DFT results

## FrLi$_2$Al$_6$Sb$_3$Te$_6$ (P-4m2)
r²SCAN+D4 results
formation energy: -0.6 eV/atom

## Ba$_2$ZnGaPO$_3$ (P4/nmm)
HSE06+D3 results
volume per atom: 16 Å³ per atom